{"formula": "Sc2MnCuGa4", "sg": "Amm2", "xc": "DFT-PBEsol", "V/N [Å3/atom]": 16}
{"formula": "SiGe3N4O2", "sg": "P1", "case": "+4.5% biaxial strain in the (001) plane", "xc": "SevenNet-0 (machine-learned potential)", "V/N [Å3/atom]": 15}
{"formula": "Mg3ZnV2O8", "sg": "R-3m", "case": "-1.2% uniaxial strain along [0001]", "xc": "DFT-PBEsol", "V/N [Å3/atom]": 10}
{"formula": "CS2", "sg": "Pnma", "xc": "rVV10", "V/N [Å3/atom]": 25}
{"formula": "ScRhSnAl4", "sg": "P4/mmm", "case": "+0.5% biaxial strain in the (100) plane", "xc": "SevenNet-l3i5 (machine-learned potential)", "V/N [Å3/atom]": 18}
{"formula": "AgCrRh2", "sg": "P4/mmm", "xc": "DFT-PBEsol", "V/N [Å3/atom]": 14}
{"formula": "Cu2Al3", "sg": "P-3m1", "xc": "DFT-r2SCAN", "V/N [Å3/atom]": 15}
{"formula": "Sc4SnSe3", "sg": "Cmmm", "xc": "DFT-r2SCAN", "V/N [Å3/atom]": 22}